Calculated properties

Task: estimate the r2SCAN+rVV10 result for AgCuCs$_4$As$_2$ (C2/m).
Answer: phonon free energy at 50 K 13 meV per atom, phonon free energy at 100 K 3 meV per atom, phonon free energy at 200 K -34 meV per atom, phonon free energy at 298 K -82 meV per atom, phonon free energy at 600 K -274 meV per atom and phonon free energy at 1000 K -590 meV per atom

Task: estimate the HSE06 + spin-orbit coupling result for p-type conduction in GaInCuAgTe$_4$ (I$\bar{4}$).
Answer: S at carrier concentration 1e+18 cm⁻³ and T = 300 K 420 uV/K, S at carrier concentration 1e+19 cm⁻³ and T = 300 K 237 uV/K, S at carrier concentration 1e+20 cm⁻³ and T = 300 K 91 uV/K and S at carrier concentration 1e+21 cm⁻³ and T = 300 K 29 uV/K

Q: What does r2SCAN+U give for double perovskite Ti$_2$MnCaO$_6$ (P4$_2$mc)?
A: The spontaneous polarization is 31.9 μC/cm2, the upper limit of the energy barrier to polarisation reversal is 2.9 meV per atom, the upper limit on the depth of the polar energy well is 2.9 meV per atom, the intrinsic coercive field E$_c$ (upper bound) is 2.1 MV/cm and the energy difference ΔE (non-polar reference minus polar structure) is 2.9 meV per atom.

Task: estimate the r²SCAN result for B2 ruthenium aluminide (Pm$\bar{3}$m).
Answer: Ru-projected mean phonon frequency 176 1/cm and Al-projected mean phonon frequency 302 1/cm